Sr2TmTaO6 [P21/c] | DFT-r2SCAN | rms displacement u<sub>rms</sub> of Ta along [100] at T = 298 K: 0.054 Å | u<sub>rms</sub>(Ta) along b at 298 K: 0.055 Å | Ta c-axis RMS displacement at 298 K: 0.054 Å | rms displacement u<sub>rms</sub> of O along [100] at T = 298 K: 0.087 Å | u<sub>rms</sub>(O) along b at 298 K: 0.091 Å | O c-axis RMS displacement at 298 K: 0.089 Å